Relaxed structures from a DFT study of a vacancy of Be next to a vacancy of Be in BeO (P63mc)

They can include metastable forms and reference structures, such as a clean host or a free molecule. Learned potentials proposed many of the starting structures, and made any amorphous part.

A periodic cell (Be148O150, net moment 2 μB), relaxed in DD-r2SCAN (33.8% exact exchange):
298
Lattice="13.3467 0 0 -6.6734 11.5586 0 0 0 12.998" pbc="T T T"
Be 10.683 1.561 0.005
Be 3.966 3.747 0.03
Be 6.682 3.852 0.004
Be -0.097 6.104 0.01
Be -2.742 6.21 0.009
Be 5.383 6.225 0.047
Be 7.992 6.176 0.003
Be -4.012 8.487 0.002
Be 6.667 8.487 0.003
Be -5.317 10.766 0.001
Be -2.65 10.77 -0.001
Be 0.012 10.775 -0.001
Be 5.332 10.773 0.003
Be 0.046 1.327 0.086
O 0.006 1.546 1.628
O 2.684 1.527 1.645
O 5.348 1.535 1.638
O 8.014 1.541 1.637
O 10.682 1.548 1.639
O 4.018 3.835 1.647
O -1.342 3.863 1.625
O 6.682 3.855 1.64
O 9.343 3.858 1.633
O -2.689 6.174 1.648
O -0.013 6.154 1.631
O 5.343 6.171 1.646
O 8 6.17 1.64
O -4.01 8.481 1.64
O -1.334 8.467 1.633
O 1.333 8.469 1.639
O 4.011 8.483 1.641
O 6.672 8.484 1.641
O -5.335 10.793 1.639
O -2.663 10.775 1.64
O 0.003 10.783 1.639
O 2.672 10.789 1.637
O 5.343 10.798 1.638
O 2.681 6.152 1.748
O 1.342 3.842 1.856
Be 2.678 7.665 2.13
Be 1.366 0.763 2.185
Be 4.023 0.753 2.165
Be 6.681 0.762 2.166
Be 9.34 0.764 2.166
Be 11.991 0.759 2.181
Be 2.755 3.034 2.183
Be -0.075 3.058 2.176
Be 5.356 3.078 2.17
Be 8.009 3.081 2.167
Be 10.662 3.088 2.166
Be -1.346 5.41 2.179
Be 3.971 5.409 2.163
Be 6.668 5.396 2.177
Be 9.331 5.401 2.173
Be 1.371 5.495 2.16
Be -2.673 7.713 2.171
Be 0.008 7.708 2.157
Be 5.326 7.713 2.175
Be 8.002 7.71 2.171
Be -3.997 10.015 2.171
Be -1.325 10.008 2.164
Be 1.34 10.001 2.16
Be 3.998 10.006 2.165
Be 6.674 10.017 2.172
O 1.336 0.77 3.805
O 4.01 0.764 3.804
O 6.679 0.767 3.804
O 9.346 0.771 3.803
O 12.014 0.772 3.803
O -0.009 3.077 3.796
O 2.675 3.075 3.809
O 5.347 3.075 3.806
O 8.011 3.08 3.803
O 10.676 3.084 3.8
O -1.344 5.394 3.805
O 1.319 5.385 3.819
O 4.021 5.382 3.826
O 6.676 5.393 3.809
O 9.337 5.394 3.806
O -2.672 7.709 3.806
O -0.001 7.701 3.801
O 2.672 7.716 3.82
O 5.339 7.707 3.811
O 8.006 7.708 3.806
O -4.004 10.019 3.806
O -1.331 10.013 3.803
O 1.337 10.016 3.804
O 4.008 10.021 3.806
O 6.674 10.02 3.806
Be 0 1.533 4.34
Be 2.678 1.53 4.34
Be 5.346 1.536 4.334
Be 8.01 1.538 4.333
Be 10.673 1.541 4.336
Be -1.346 3.859 4.337
Be 1.336 3.857 4.346
Be 4.02 3.858 4.34
Be 6.676 3.852 4.335
Be 9.338 3.854 4.334
Be -2.678 6.169 4.334
Be -0.004 6.166 4.336
Be 2.678 6.169 4.313
Be 5.337 6.163 4.339
Be 8.003 6.167 4.336
Be -4.006 8.477 4.336
Be -1.33 8.474 4.332
Be 1.343 8.472 4.33
Be 3.997 8.475 4.335
Be 6.669 8.475 4.337
Be -5.338 10.783 4.339
Be -2.663 10.782 4.335
Be 0.006 10.782 4.332
Be 2.669 10.784 4.333
Be 5.336 10.784 4.338
O 0 1.54 5.967
O 2.672 1.533 5.967
O 5.342 1.537 5.969
O 8.01 1.54 5.97
O 10.679 1.541 5.97
O 1.334 3.846 5.968
O 4.009 3.848 5.972
O -1.338 3.853 5.965
O 6.676 3.852 5.97
O 9.341 3.853 5.968
O -2.675 6.167 5.967
O -0.005 6.164 5.968
O 2.669 6.162 5.967
O 5.339 6.165 5.978
O 8.005 6.167 5.971
O -4.007 8.478 5.971
O -1.335 8.475 5.968
O 1.333 8.474 5.974
O 4.004 8.478 5.977
O 6.672 8.48 5.972
O -5.339 10.789 5.973
O -2.667 10.784 5.97
O 0.002 10.785 5.97
O 2.67 10.788 5.971
O 5.339 10.791 5.974
Be 1.335 0.77 6.503
Be 4.01 0.765 6.5
Be 6.676 0.766 6.5
Be 9.342 0.767 6.501
Be 12.012 0.771 6.504
Be -0.003 3.081 6.494
Be 2.678 3.075 6.491
Be 5.343 3.078 6.499
Be 8.008 3.08 6.5
Be 10.673 3.082 6.497
Be -1.339 5.399 6.494
Be 1.336 5.399 6.49
Be 3.999 5.396 6.499
Be 6.671 5.394 6.5
Be 9.338 5.396 6.497
Be -2.671 7.709 6.497
Be 0 7.706 6.5
Be 2.668 7.701 6.501
Be 5.336 7.708 6.501
Be 8.005 7.708 6.5
Be -4.003 10.018 6.501
Be -1.331 10.014 6.5
Be 1.336 10.013 6.501
Be 4.002 10.016 6.504
Be 6.672 10.018 6.503
O 1.329 0.775 8.14
O 4.01 0.764 8.132
O 6.678 0.767 8.136
O 9.346 0.77 8.138
O 12.016 0.778 8.145
O -0.006 3.084 8.123
O 2.681 3.07 8.112
O 5.346 3.077 8.131
O 8.008 3.081 8.136
O 10.671 3.083 8.13
O -1.345 5.399 8.124
O 1.331 5.393 8.124
O 3.994 5.394 8.143
O 6.67 5.393 8.135
O 9.334 5.395 8.132
O -2.675 7.71 8.132
O -0.004 7.701 8.134
O 2.667 7.696 8.145
O 5.339 7.707 8.134
O 8.004 7.709 8.136
O -4.007 10.021 8.136
O -1.332 10.013 8.136
O 1.337 10.015 8.136
O 4.005 10.02 8.139
O 6.672 10.021 8.139
Be 1.353 3.844 8.623
Be -1.345 3.863 8.644
Be 2.678 1.536 8.664
Be 5.344 1.536 8.666
Be 8.01 1.539 8.667
Be 10.676 1.544 8.665
Be 0.001 1.554 8.669
Be 4.008 3.842 8.653
Be 6.673 3.851 8.665
Be 9.338 3.856 8.663
Be -2.681 6.172 8.655
Be -0.006 6.161 8.657
Be 2.651 6.16 8.68
Be 5.335 6.168 8.654
Be 8 6.168 8.662
Be -4.009 8.48 8.663
Be -1.334 8.472 8.667
Be 1.333 8.472 8.673
Be 4 8.474 8.672
Be 6.668 8.479 8.667
Be -5.34 10.791 8.667
Be -2.665 10.784 8.666
Be 0.004 10.782 8.668
Be 2.669 10.784 8.671
Be 5.337 10.791 8.67
O 1.368 3.823 10.223
O 2.679 1.519 10.289
O 5.345 1.536 10.302
O 8.013 1.541 10.303
O 10.683 1.55 10.306
O 0.005 1.588 10.337
O 4.02 3.847 10.278
O -1.348 3.875 10.273
O 6.677 3.855 10.302
O 9.342 3.859 10.302
O -0.014 6.143 10.294
O -2.697 6.179 10.287
O 5.327 6.168 10.29
O 7.993 6.172 10.299
O -4.014 8.483 10.299
O -1.336 8.464 10.305
O 1.322 8.469 10.293
O 4.008 8.476 10.292
O 6.668 8.484 10.304
O -5.342 10.798 10.305
O -2.664 10.777 10.301
O 0.002 10.784 10.301
O 2.671 10.788 10.305
O 5.344 10.807 10.309
O 2.628 6.126 10.355
Be 3.982 5.386 10.746
Be 1.347 0.785 10.823
Be 4.013 0.759 10.835
Be 6.679 0.763 10.832
Be 9.346 0.768 10.833
Be 12.021 0.791 10.826
Be 5.343 3.076 10.831
Be 8.009 3.082 10.83
Be 10.682 3.093 10.818
Be 0.032 3.168 10.755
Be 1.289 5.296 10.814
Be -1.376 5.419 10.817
Be 6.663 5.397 10.824
Be 9.324 5.403 10.826
Be -2.68 7.716 10.828
Be 0.009 7.684 10.831
Be 5.326 7.712 10.831
Be 7.999 7.714 10.831
Be -4.002 10.022 10.826
Be -1.326 10.006 10.832
Be 1.335 10.003 10.842
Be 4.002 10.013 10.837
Be 6.672 10.025 10.83
Be 2.693 3.059 10.87
Be 2.659 7.703 10.89
O 2.791 2.989 12.427
O 0.104 3.617 12.371
O 0.875 4.865 12.42
O 4.176 5.289 12.409
O 2.68 7.807 12.428
O 4.032 0.73 12.471
O 1.345 0.766 12.472
O 6.687 0.766 12.469
O 9.361 0.782 12.471
O 12.048 0.814 12.479
O 5.372 3.079 12.471
O 8.021 3.084 12.469
O 10.712 3.101 12.464
O 6.661 5.401 12.469
O 9.304 5.404 12.467
O -1.471 5.467 12.465
O 0.015 7.637 12.464
O -2.692 7.729 12.468
O 5.344 7.713 12.469
O 7.999 7.715 12.471
O -4.001 10.018 12.467
O -1.32 9.994 12.468
O 1.329 10.024 12.47
O 4.022 10.046 12.468
O 6.678 10.03 12.473
Be 5.352 1.526 12.993
Be 8.016 1.539 12.996
Be 2.702 1.559 12.983
Be 9.339 3.865 12.993
Be -1.384 3.979 12.995
Be 1.379 8.424 12.991
Be -1.32 8.454 12.992
Be 3.963 8.455 12.991
Be 2.669 10.78 12.993

A periodic cell (Be148O150, charge -1, net moment 3 μB), relaxed in DD-r2SCAN (33.8% exact exchange):
298
Lattice="13.3467 0 0 -6.6734 11.5586 0 0 0 12.998" pbc="T T T"
Be 5.339 1.543 -0.001
Be 2.666 1.554 0
Be 6.623 8.383 0.033
Be -4.002 8.476 0.005
Be -5.289 10.849 0.045
Be -2.662 10.795 0.002
Be 2.655 10.796 0.007
O 0.007 1.548 1.64
O 2.671 1.543 1.639
O 5.338 1.54 1.639
O 8.007 1.541 1.638
O 10.677 1.542 1.64
O 6.674 3.845 1.641
O -1.335 3.854 1.637
O 1.336 3.851 1.641
O 4.004 3.851 1.639
O 9.34 3.853 1.639
O -2.671 6.166 1.639
O -0.003 6.165 1.639
O 2.664 6.158 1.643
O 5.343 6.152 1.647
O 8.009 6.163 1.639
O -4.001 8.48 1.643
O -1.342 8.479 1.641
O 1.32 8.477 1.645
O -5.328 10.795 1.646
O -2.669 10.79 1.639
O -0.002 10.789 1.639
O 2.664 10.794 1.64
O 6.683 8.465 1.652
O 4.001 8.47 1.838
O 5.362 10.789 1.776
Be 12.023 0.738 2.136
Be 4.044 10.123 2.146
Be 1.324 0.779 2.17
Be 4.002 0.773 2.166
Be 6.675 0.771 2.164
Be 9.351 0.778 2.16
Be -0.002 3.075 2.16
Be 2.667 3.084 2.164
Be 5.338 3.082 2.164
Be 8.011 3.079 2.164
Be 10.681 3.072 2.158
Be -1.335 5.39 2.161
Be 1.33 5.385 2.159
Be 4.002 5.393 2.161
Be 6.676 5.383 2.162
Be 9.343 5.39 2.164
Be -2.67 7.705 2.168
Be -0.012 7.706 2.162
Be 2.591 7.663 2.162
Be 5.409 7.66 2.173
Be 8.018 7.705 2.17
Be -4.004 10.02 2.174
Be -1.334 10.019 2.166
Be 1.337 10.018 2.165
Be 6.645 10.035 2.169
O 1.336 0.772 3.809
O 4.004 0.771 3.805
O 6.673 0.771 3.804
O 9.342 0.77 3.805
O 12.014 0.787 3.827
O 0.001 3.086 3.805
O 2.669 3.082 3.805
O 5.338 3.081 3.805
O 8.008 3.081 3.805
O 10.676 3.086 3.804
O -1.336 5.395 3.804
O 1.332 5.394 3.804
O 4.003 5.392 3.806
O 6.675 5.391 3.805
O 9.343 5.393 3.805
O -2.669 7.705 3.807
O -0.004 7.705 3.805
O 2.663 7.701 3.802
O 5.341 7.701 3.807
O 8.013 7.7 3.809
O -3.998 10.017 3.809
O -1.335 10.018 3.805
O 1.33 10.017 3.806
O 3.989 10.008 3.819
O 6.695 10.006 3.834
Be -0.006 1.543 4.333
Be 2.667 1.542 4.333
Be 5.339 1.541 4.332
Be 8.011 1.54 4.331
Be 10.684 1.541 4.33
Be -1.335 3.851 4.329
Be 1.332 3.852 4.331
Be 4.003 3.851 4.332
Be 6.675 3.85 4.333
Be 9.345 3.851 4.331
Be -2.669 6.162 4.333
Be -0.002 6.163 4.332
Be 2.667 6.157 4.334
Be 5.338 6.156 4.336
Be 8.01 6.161 4.334
Be -4.002 8.476 4.336
Be -1.336 8.476 4.334
Be 1.328 8.479 4.334
Be 4 8.479 4.345
Be 6.683 8.48 4.342
Be -5.337 10.787 4.339
Be -2.668 10.789 4.334
Be -0.001 10.789 4.332
Be 2.667 10.787 4.334
Be 5.345 10.793 4.309
O 0.003 1.545 5.974
O 2.672 1.543 5.97
O 5.338 1.541 5.97
O 8.006 1.542 5.968
O 10.674 1.544 5.972
O -1.335 3.854 5.969
O 1.335 3.854 5.97
O 4.004 3.852 5.97
O 6.673 3.852 5.97
O 9.341 3.854 5.97
O -2.67 6.165 5.971
O -0.001 6.165 5.97
O 2.668 6.164 5.969
O 5.338 6.162 5.969
O 8.008 6.162 5.971
O -4.004 8.476 5.972
O -1.336 8.477 5.971
O 1.333 8.475 5.968
O 4.002 8.472 5.972
O 6.673 8.471 5.977
O -5.334 10.79 5.976
O -2.668 10.789 5.971
O -0.002 10.789 5.969
O 2.666 10.788 5.971
O 5.338 10.787 5.968
Be 1.335 0.774 6.499
Be 4.004 0.772 6.5
Be 6.674 0.771 6.499
Be 9.343 0.772 6.498
Be 12.011 0.77 6.494
Be -0.001 3.083 6.5
Be 2.668 3.084 6.5
Be 5.338 3.083 6.5
Be 8.008 3.082 6.5
Be 10.677 3.082 6.5
Be -1.335 5.393 6.501
Be 1.334 5.394 6.502
Be 4.002 5.393 6.503
Be 6.673 5.393 6.502
Be 9.342 5.393 6.501
Be -2.67 7.705 6.501
Be 0 7.705 6.502
Be 2.668 7.705 6.506
Be 5.337 7.703 6.505
Be 8.008 7.703 6.502
Be -4.003 10.018 6.5
Be -1.334 10.018 6.501
Be 1.334 10.017 6.5
Be 4.005 10.018 6.498
Be 6.67 10.019 6.495
O 1.338 0.773 8.131
O 4.004 0.771 8.136
O 6.672 0.771 8.134
O 9.339 0.772 8.128
O 12.011 0.772 8.13
O -0.001 3.086 8.133
O 2.669 3.083 8.135
O 5.338 3.082 8.135
O 8.007 3.083 8.134
O 10.676 3.086 8.133
O -1.336 5.395 8.136
O 1.333 5.395 8.134
O 4.002 5.393 8.133
O 6.674 5.393 8.135
O 9.342 5.395 8.136
O -2.67 7.706 8.136
O -0.003 7.706 8.134
O 2.667 7.706 8.135
O 5.336 7.703 8.133
O 8.01 7.704 8.134
O -4.002 10.017 8.134
O -1.336 10.018 8.135
O 1.33 10.018 8.13
O 4.003 10.016 8.133
O 6.673 10.019 8.132
Be -0.002 1.544 8.667
Be 2.668 1.544 8.667
Be 5.339 1.542 8.667
Be 8.009 1.541 8.667
Be 10.676 1.542 8.667
Be -1.336 3.852 8.67
Be 1.333 3.856 8.67
Be 4.003 3.856 8.669
Be 6.673 3.853 8.668
Be 9.343 3.852 8.668
Be -2.67 6.164 8.669
Be 0.001 6.166 8.671
Be 2.669 6.168 8.677
Be 5.336 6.165 8.676
Be 8.006 6.164 8.67
Be -4.006 8.476 8.667
Be -1.334 8.476 8.668
Be 1.336 8.476 8.675
Be 4.002 8.472 8.685
Be 6.668 8.47 8.661
Be -5.337 10.793 8.652
Be -2.669 10.789 8.666
Be 0.001 10.788 8.667
Be 2.666 10.789 8.661
Be 5.332 10.794 8.661
O 0.011 1.547 10.286
O 2.671 1.542 10.301
O 5.337 1.541 10.302
O 8.004 1.541 10.299
O 10.666 1.546 10.285
O 4.004 3.849 10.3
O 6.673 3.849 10.3
O -1.336 3.854 10.301
O 1.336 3.854 10.299
O 9.339 3.856 10.3
O -2.672 6.167 10.303
O -0.002 6.167 10.303
O 2.67 6.159 10.297
O 5.337 6.154 10.294
O 8.006 6.166 10.304
O -4.005 8.48 10.302
O -1.34 8.479 10.3
O 1.325 8.484 10.295
O 4.004 8.475 10.308
O 6.678 8.48 10.282
O -5.337 10.793 10.287
O -2.671 10.79 10.302
O -0.005 10.791 10.3
O 2.662 10.792 10.281
O 5.339 10.789 10.297
Be 6.658 10.021 10.738
Be 1.327 0.779 10.829
Be 4.003 0.774 10.832
Be 6.674 0.771 10.832
Be 9.348 0.767 10.83
Be 0 3.08 10.839
Be 2.668 3.087 10.832
Be 5.337 3.084 10.833
Be 8.008 3.081 10.833
Be 10.676 3.076 10.84
Be -1.334 5.393 10.835
Be 1.34 5.399 10.841
Be 4.002 5.401 10.836
Be 6.665 5.395 10.84
Be 9.34 5.394 10.834
Be -2.671 7.707 10.834
Be 0.004 7.71 10.839
Be 8 7.707 10.834
Be -4.005 10.021 10.825
Be -1.334 10.018 10.831
Be 1.339 10.016 10.831
Be 4.009 10.007 10.815
Be 12.01 0.782 10.874
Be 2.674 7.712 10.895
Be 5.327 7.704 10.897
O 12.014 0.878 12.417
O 5.449 7.625 12.446
O 6.845 9.922 12.404
O 3.952 10.045 12.424
O 1.341 0.776 12.467
O 4.003 0.773 12.47
O 6.67 0.771 12.469
O 9.338 0.769 12.464
O 0.009 3.099 12.468
O 2.671 3.083 12.468
O 5.337 3.078 12.469
O 8.009 3.075 12.468
O 10.665 3.1 12.468
O -1.34 5.397 12.469
O 1.324 5.381 12.47
O 4.001 5.387 12.467
O 6.688 5.363 12.471
O 9.342 5.397 12.469
O -2.675 7.71 12.47
O -0.033 7.709 12.47
O 2.562 7.665 12.451
O 8.031 7.712 12.472
O -4.006 10.026 12.47
O -1.341 10.022 12.469
O 1.324 10.024 12.468
Be -0.044 1.523 12.987
Be 8.016 1.538 12.994
Be 10.716 1.512 12.985
Be -1.336 3.847 12.99
Be 6.676 3.846 12.996
Be 9.345 3.85 12.996
Be 1.33 3.857 12.995
Be 4.002 3.863 12.994
Be -2.67 6.164 12.995
Be 0.002 6.167 12.989
Be 2.672 6.21 12.976
Be 5.331 6.185 12.978
Be 8.004 6.156 12.993
Be -1.339 8.476 12.997
Be 1.353 8.461 12.98
Be 0.001 10.787 12.996

A periodic cell (Be148O150, charge -2, net moment 2 μB), relaxed in DD-r2SCAN (33.8% exact exchange):
298
Lattice="13.3467 0 0 -6.6734 11.5586 0 0 0 12.998" pbc="T T T"
Be -0.003 1.54 0.009
Be 2.678 1.546 0.004
Be 5.341 1.543 0.001
Be 8.005 1.547 0.001
Be -1.336 3.852 -0.001
Be 1.332 3.853 0.003
Be 4.003 3.865 0.001
Be 6.673 3.868 0
Be 9.34 3.856 0
Be 5.333 6.168 0.02
Be -1.332 8.469 0.001
Be -5.267 10.798 0.048
Be -2.66 10.779 0.002
Be 5.224 10.771 0.045
O 0.003 1.542 1.645
O 2.671 1.542 1.639
O 5.337 1.542 1.639
O 8.002 1.546 1.641
O 10.676 1.543 1.639
O 1.333 3.847 1.642
O -1.335 3.851 1.639
O 4.003 3.851 1.639
O 6.672 3.854 1.639
O 9.342 3.851 1.64
O -2.669 6.164 1.637
O -0.001 6.162 1.638
O 2.665 6.155 1.643
O 5.338 6.158 1.639
O 8.008 6.165 1.639
O -3.998 8.479 1.641
O -1.335 8.478 1.643
O 1.329 8.477 1.641
O -5.327 10.796 1.646
O -2.667 10.789 1.64
O -0.003 10.79 1.639
O 2.66 10.794 1.643
O 5.333 10.798 1.651
O 4.001 8.476 1.814
O 6.678 8.497 1.788
Be 2.711 7.726 2.141
Be 7.963 7.734 2.14
Be 5.339 7.765 2.111
Be 1.333 0.768 2.174
Be 4.005 0.769 2.166
Be 6.675 0.768 2.163
Be 9.341 0.758 2.16
Be 12.008 0.758 2.17
Be 0 3.082 2.167
Be 2.671 3.088 2.165
Be 5.338 3.09 2.163
Be 8.004 3.086 2.164
Be 10.674 3.08 2.163
Be -1.335 5.398 2.161
Be 1.343 5.402 2.16
Be 4.005 5.417 2.162
Be 6.669 5.417 2.16
Be 9.331 5.405 2.158
Be -2.677 7.71 2.159
Be 0.012 7.711 2.157
Be -4.007 10.003 2.17
Be -1.331 10.014 2.163
Be 1.348 10.007 2.156
Be 4.001 9.967 2.151
Be 6.656 9.978 2.169
O 1.338 0.778 3.81
O 4.004 0.772 3.805
O 6.671 0.772 3.805
O 9.338 0.778 3.807
O 12.011 0.783 3.811
O -0.002 3.084 3.807
O 2.669 3.082 3.806
O 5.338 3.082 3.804
O 8.007 3.084 3.805
O 10.676 3.085 3.805
O -1.336 5.392 3.804
O 1.329 5.388 3.807
O 4.001 5.39 3.81
O 6.676 5.391 3.808
O 9.345 5.391 3.805
O -2.666 7.705 3.806
O -0.006 7.704 3.806
O 2.643 7.692 3.837
O 8.029 7.697 3.832
O -4.002 10.019 3.81
O -1.335 10.018 3.805
O 1.332 10.018 3.808
O 4.002 10.044 3.841
O 6.673 10.045 3.84
O 5.344 7.688 3.864
Be -0.003 1.542 4.333
Be 2.67 1.543 4.332
Be 5.34 1.543 4.33
Be 8.008 1.542 4.329
Be 10.675 1.541 4.33
Be -1.337 3.854 4.33
Be 1.334 3.856 4.331
Be 4.004 3.86 4.329
Be 6.673 3.86 4.328
Be 9.341 3.856 4.328
Be -2.672 6.166 4.327
Be 0.001 6.166 4.328
Be 2.667 6.171 4.331
Be 5.339 6.176 4.334
Be 8.008 6.171 4.329
Be -4.007 8.469 4.332
Be -1.334 8.473 4.328
Be 1.337 8.471 4.331
Be 4.006 8.471 4.293
Be 6.67 8.472 4.304
Be -5.345 10.787 4.337
Be -2.67 10.785 4.331
Be 0.004 10.785 4.328
Be 2.674 10.787 4.332
Be 5.333 10.789 4.34
O 0.001 1.544 5.972
O 2.671 1.542 5.972
O 5.338 1.541 5.97
O 8.005 1.543 5.97
O 10.675 1.544 5.971
O 4.003 3.848 5.97
O 6.673 3.849 5.969
O -1.336 3.853 5.971
O 1.333 3.85 5.971
O 9.342 3.852 5.97
O -2.669 6.164 5.969
O -0.002 6.163 5.97
O 2.666 6.158 5.976
O 5.338 6.154 5.981
O 8.01 6.159 5.974
O -3.998 8.478 5.976
O -1.336 8.477 5.97
O 1.327 8.478 5.976
O 3.998 8.478 5.975
O 6.679 8.48 5.978
O -5.332 10.794 5.978
O -2.667 10.79 5.97
O -0.004 10.791 5.969
O 2.661 10.794 5.976
O 5.338 10.796 5.985
Be 1.335 0.771 6.499
Be 4.005 0.77 6.499
Be 6.673 0.77 6.498
Be 9.34 0.769 6.5
Be 12.009 0.77 6.5
Be -0.001 3.083 6.5
Be 2.67 3.084 6.499
Be 5.338 3.083 6.498
Be 8.006 3.083 6.498
Be 10.675 3.082 6.5
Be -1.335 5.395 6.5
Be 1.335 5.395 6.5
Be 4.003 5.394 6.498
Be 6.672 5.394 6.498
Be 9.341 5.395 6.499
Be -2.669 7.706 6.499
Be 0 7.707 6.5
Be 2.672 7.708 6.495
Be 5.335 7.71 6.485
Be 8.005 7.707 6.492
Be -4.002 10.017 6.497
Be -1.334 10.017 6.498
Be 1.333 10.017 6.499
Be 3.999 10.012 6.494
Be 6.672 10.014 6.493
O 1.335 0.774 8.135
O 4.004 0.771 8.136
O 6.672 0.772 8.135
O 9.341 0.776 8.134
O 12.011 0.777 8.134
O -0.002 3.082 8.137
O 2.668 3.081 8.136
O 5.338 3.081 8.135
O 8.007 3.082 8.135
O 10.677 3.082 8.137
O -1.336 5.392 8.137
O 1.329 5.39 8.134
O 4.001 5.387 8.129
O 6.675 5.388 8.129
O 9.346 5.391 8.134
O -2.667 7.703 8.133
O -0.004 7.702 8.133
O 2.665 7.703 8.132
O 5.337 7.705 8.13
O 8.012 7.703 8.13
O -4 10.019 8.131
O -1.336 10.017 8.135
O 1.328 10.019 8.13
O 3.999 10.019 8.13
O 6.677 10.018 8.132
Be -0.003 1.54 8.668
Be 2.669 1.542 8.667
Be 5.339 1.542 8.668
Be 8.008 1.541 8.669
Be 10.675 1.539 8.671
Be -1.336 3.853 8.67
Be 1.333 3.855 8.669
Be 4.003 3.856 8.668
Be 6.673 3.855 8.668
Be 9.342 3.854 8.669
Be -2.671 6.164 8.671
Be 0.001 6.165 8.672
Be 2.669 6.166 8.669
Be 5.336 6.163 8.657
Be 8.007 6.163 8.667
Be -4.004 8.473 8.667
Be -1.334 8.473 8.67
Be 1.335 8.475 8.671
Be 3.998 8.477 8.676
Be 6.674 8.467 8.655
Be -5.335 10.787 8.653
Be -2.668 10.786 8.667
Be 0.001 10.786 8.669
Be 2.666 10.786 8.67
Be 5.33 10.787 8.655
O 0.003 1.539 10.302
O 2.67 1.539 10.302
O 5.336 1.541 10.302
O 8.002 1.544 10.3
O 10.677 1.538 10.304
O -1.335 3.85 10.303
O 1.333 3.846 10.3
O 4.003 3.846 10.301
O 6.671 3.85 10.3
O 9.343 3.848 10.301
O 2.67 6.146 10.283
O -2.67 6.163 10.302
O 0 6.162 10.302
O 5.337 6.154 10.273
O 8.006 6.152 10.285
O -3.993 8.484 10.285
O -1.336 8.478 10.299
O 1.323 8.483 10.285
O 4 8.477 10.297
O 6.677 8.477 10.289
O -5.333 10.788 10.287
O -2.669 10.79 10.301
O -0.007 10.792 10.3
O 2.652 10.796 10.283
O 5.348 10.793 10.272
Be 6.665 10.001 10.738
Be 1.336 0.768 10.828
Be 4.006 0.769 10.834
Be 6.674 0.769 10.835
Be 9.338 0.76 10.844
Be 12.008 0.758 10.839
Be 0.001 3.08 10.837
Be 2.67 3.084 10.834
Be 5.338 3.085 10.835
Be 8.005 3.083 10.836
Be 10.675 3.078 10.837
Be -1.334 5.396 10.838
Be 1.342 5.398 10.843
Be 4.003 5.403 10.833
Be 6.669 5.403 10.832
Be 9.335 5.397 10.842
Be -2.672 7.709 10.842
Be 0.008 7.71 10.845
Be 5.326 7.717 10.806
Be -4.002 10.008 10.831
Be -1.332 10.014 10.835
Be 1.34 10.011 10.836
Be 2.668 7.705 10.883
Be 8.014 7.699 10.873
Be 3.993 10.014 10.885
O 2.552 7.621 12.414
O 5.376 7.65 12.4
O 8.107 7.652 12.413
O 3.987 10.176 12.412
O 6.675 10.211 12.401
O 1.341 0.765 12.47
O 4.005 0.77 12.47
O 6.668 0.773 12.469
O 9.32 0.804 12.47
O 12.031 0.789 12.472
O 0.001 3.075 12.471
O 2.67 3.076 12.469
O 5.337 3.081 12.47
O 8 3.089 12.469
O 10.679 3.08 12.47
O -1.336 5.387 12.469
O 1.318 5.36 12.469
O 4.004 5.386 12.464
O 6.669 5.394 12.463
O 9.352 5.373 12.469
O -2.651 7.706 12.469
O -0.024 7.704 12.469
O -3.998 10.021 12.467
O -1.335 10.02 12.468
O 1.326 10.019 12.461
Be 10.668 1.535 12.995
Be -2.676 6.167 12.992
Be 0.007 6.168 12.991
Be 2.669 6.205 12.99
Be 7.997 6.216 12.989
Be -4.044 8.447 12.992
Be 1.389 8.454 12.987
Be 0.012 10.779 12.996
Be 2.69 10.758 12.989
